Simulation summary

CdNa2Br2Cl2 in Cmmm | r2SCAN+rVV10 | hole mass (along a) 0.56 m_e | hole mass (along c) 1.3 m_e
KC4N3 in P-1 | r2SCAN meta-GGA | hole mass (along a) 7.2 m_e | hole mass (at 14° from b) 29 m_e
Al2Fe3Ge3 in P-1 | r2SCAN meta-GGA | elastic constant (C45) -5.8 GPa | elastic constant (C46) 8.5 GPa | elastic constant (C56) -6.9 GPa
Cs2CeYSe4 in P-3m1 | r2SCAN+rVV10 | volume 33.4 Å³ per atom
ScAgTe2O8 in Cmmm | r2SCAN meta-GGA | field gradient Vzz (Te) -21.5 ×10²¹ V/m² | field gradient's asymmetry (Te) 0.56
Cu5Y4As8 in Amm2 | r2SCAN meta-GGA | mean Bader charge (Y) 1.78 e | mean Bader charge (Cu) 0.06 e | mean Bader charge (As) -0.93 e
BiLiSe2 in R-3m | r2SCAN meta-GGA | electron density of states mass 0.29 m_e | effective density of conduction states at 300 K 4e+18 per cm³ | distance to the next conduction band 1.01 eV | hole mass 0.87 m_e | hole density of states mass 1.6 m_e | effective density of valence states at 300 K 5.2e+19 per cm³
AlZnPd2Sr in I-4m2 | r2SCAN meta-GGA | width of hyperbolic range 0.00 eV | mean interband ε2 from 800 to 2500 nm 34